First-principles data

GGA-PBEsol run on polar orthorhombic (Pca21) Hf0.5Zr0.5O2 with Ge on 6.25% of the cation sites and Ce on 6.25% of the cation sites, stress-free, one quasi-random Hf14Zr14Ge2Ce2O64 cell, uniform polarization reversal with oxygen crossing the cation planes, through Pbcm (remark: the same calculation in r2SCAN+rVV10 missed its lab check; real films switch at far lower fields) finished: forward intrinsic coercive field (maximum-slope estimate from the switching path) = 17.2 MV/cm, homogeneous-switching coercive field from the path's steepest slope, backward = 16.8 MV/cm
DFT-LDA run on cation-codoped polar orthorhombic HfO₂ containing Al (3.12% of cation sites) and P (3.12% of cation sites), unstressed, a single quasi-random Hf₃₀AlPO₆₄ supercell, uniform P reversal in which polar and spacer layers trade places (remark: the same calculation in r2SCAN+rVV10 missed its lab check; a more distorted form of the stress-free polar phase is lower; another path to the same state is lower; real films switch at far lower fields) finished: forward intrinsic coercive field (maximum-slope estimate from the switching path) = 13.9 MV/cm, homogeneous-switching coercive field from the path's steepest slope, backward = 15.2 MV/cm
r2SCAN+rVV10 run on polar orthorhombic (Pca21) HfO2 with Al on 6.25% of the cation sites and H on 3.12% of the anion sites, stress-free, one quasi-random Hf30Al2O62H2 cell, uniform polarization reversal through the tetragonal structure (remark: this method missed its lab check; the tetragonal structure is distorted; real films switch at far lower fields) finished: forward intrinsic coercive field (maximum-slope estimate from the switching path) = 16.6 MV/cm, homogeneous-switching coercive field from the path's steepest slope, backward = 11.2 MV/cm
r2SCAN+rVV10 run on HfO₂:Y (Pca2₁, 6.25% cation-site substitution, 1.56% of O sites vacant for charge balance), film orientation (001), biaxial strain 0%, one Hf₃₀Y₂O₆₃ SQS, switching path: uniform, via Pbcm, oxygen through the cation planes (remark: this method missed its lab check; real films switch at far lower fields) finished: forward intrinsic coercive field (maximum-slope estimate from the switching path) = 18.8 MV/cm, homogeneous-switching coercive field from the path's steepest slope, backward = 18.3 MV/cm